We ran SCAN on Pb2BiTaO6 (C2/m) and found that its CBM effective mass is 0.45 mₑ.
We ran SCAN+rVV10 on CsAsF4 (C2) and found that its CBM effective mass is 1.37 mₑ.
We ran r2SCAN meta-GGA on Rb2TeSeS4 (P1) and found that its CBM effective mass is 0.82 mₑ.
We ran r2SCAN+rVV10 on YCoZn4 (F-43m) (remark: doubtful: the gap is so narrow that the bands may be inverted) and found that its CBM effective mass is 0.76 mₑ.
We ran r2SCAN meta-GGA on Ga2Te5 (I4/m) (+3% uniaxial strain along [100], other dimensions held) and found that its CBM effective mass is 0.21 mₑ.
When CaSn2Te3 (P-3m1) is calculated with HSE06 hybrid DFT, the CBM effective mass is 0.18 mₑ.
We ran HISS on C4H5N3O5 (P-1) (3 GPa) and found that its CBM effective mass is 3.65 mₑ.
When TiSiC2 (P63mc) is calculated with SCAN, the CBM effective mass is 0.38 mₑ.
We ran TASK on MgZn3Po4 (P-43m) and found that its CBM effective mass is 0.07 mₑ.
We ran DFT-LDA on Cs2TlCl5 (I4mm) (under uniaxial strain of +1.5% in the [110] direction, other dimensions fixed) and found that its CBM effective mass is 0.47 mₑ.
We ran OFR2 on C7H7ClO4 (P-1) (0.5 GPa) (remark: doubtful) and found that its CBM effective mass is 6.64 mₑ.
We ran r2SCAN meta-GGA on C2H6N4Se2 (P21/c) (+1.5% (001) biaxial strain) and found that its CBM effective mass is 2.98 mₑ.
When Cs4CdZnSn2 (C2/m) is calculated with r2SCAN meta-GGA, the CBM effective mass is 0.63 mₑ.
When Pb3SnMgTe5 (R3m) is calculated with vdW-DF2, the CBM effective mass is 0.15 mₑ.
We ran GLLB-SC on NaLiZnTe2 (P3m1) (+3% biaxial strain in the (0001) plane, other dimensions held) and found that its CBM effective mass is 0.14 mₑ.
We ran revTPSS on Al3BAs4 (R3m) and found that its CBM effective mass is 0.10 mₑ.
We ran TASK on C10H4Br2N4S4 (P21/c) (at 2 GPa) and found that its CBM effective mass is 1.70 mₑ.
When Ti2Au2AlGa (P-4m2) is calculated with r2SCAN+rVV10 (remark: doubtful), the CBM effective mass is 0.76 mₑ.
When C6H8N2O3 (C2/c) (at 3 GPa) is calculated with r2SCAN+D3(BJ) (remark: doubtful), the CBM effective mass is 3.24 mₑ.
We ran r2SCAN meta-GGA on Cu3P (Pm-3m) and found that its CBM effective mass is 0.27 mₑ.
When Mg2Ga2O5 (P63/mmc) is calculated with r2SCAN meta-GGA, the CBM effective mass is 0.29 mₑ.
When SnC2N2Se2 (P-1) (3 GPa) is calculated with MS1 (remark: doubtful), the CBM effective mass is 1.01 mₑ.
We ran r2SCAN meta-GGA on Mg2Cd3S3Se2 (Imm2) and found that its CBM effective mass is 0.19 mₑ.
We ran SOGGA on CdSbO2Cl (C2/m) and found that its CBM effective mass is 0.59 mₑ.